Calculated properties

Nb3CrC4 [Pm-3m, no. 221], (001) in-plane biaxial strain of -2% by AM05 => magnetic moment per atom 0.25 μ_B/atom